TcCu2KBr8 (P-1, no. 2) | r2SCAN+rVV10 | net spin moment 0.0 Bohr magnetons per atom
CoY2Si2 (C2/m, no. 12) | DFT (r2SCAN) | net spin moment 0.3 Bohr magnetons per atom
Sc6Cu2Ge (Immm) | DFT (r2SCAN) | net spin moment 0.0 Bohr magnetons per atom
CuCeRaS3 (Cmcm, no. 63) | r2SCAN+rVV10 | net spin moment 0.0 Bohr magnetons per atom
VMg3H7 (P63/mmc, no. 194) | DFT (r2SCAN) | net spin moment 0.2 Bohr magnetons per atom
Ta3Cr3N (Fd-3m) | DFT (r2SCAN) | net spin moment 0.1 Bohr magnetons per atom
InMg2Y2 (Cmmm, no. 65) | DFT (r2SCAN) | net spin moment 0.3 Bohr magnetons per atom
SnMgSc (P4/nmm, no. 129) | DFT (r2SCAN) | net spin moment 0.0 Bohr magnetons per atom
Ru2NiCeB2 (Cmmm, no. 65) | DFT (r2SCAN) | net spin moment 0.1 Bohr magnetons per atom
NiPd (Pmma) | DFT (r2SCAN) | net spin moment 0.6 Bohr magnetons per atom
TcBr3Cl (Cc, no. 9) | r2SCAN+rVV10 | net spin moment 0.0 Bohr magnetons per atom
Pt5Pd5V (P1, no. 1) | DFT (r2SCAN) | net spin moment 0.0 Bohr magnetons per atom
Pt5Pd5Co2 (C2/m, no. 12) | DFT (r2SCAN) | net spin moment 0.6 Bohr magnetons per atom
Ni9HfSc2 (P63/mmc, no. 194) | DFT (r2SCAN) | net spin moment 0.1 Bohr magnetons per atom
YMn2GeSi (I4mm) | DFT (r2SCAN) | net spin moment 0.0 Bohr magnetons per atom
K2Co(C2O4)2·6H2O (P21/c, no. 14) | r2SCAN+U+rVV10 | net spin moment 0.1 Bohr magnetons per atom